DFT results

Crystal & System & Method & Remark & Distance from C to the nearest host atom [Å] & Coordination number of C \\
\hline
an extra C atom in amorphous Ta2N & mean over cells, at the highest saddle of the easiest endless path & r2SCAN & a learned potential made the glass & 2.00 & 4.7 \\
additional C atom in a-W$_{2}$N & mean over cells, at the highest saddle of the easiest endless path & r2SCAN & a learned potential made the glass & 1.98 & 4.3 \\
an extra C atom in amorphous WSi2 & mean over cells, at the highest saddle of the easiest endless path & r2SCAN & a learned potential made the glass & 1.88 & 4.3 \\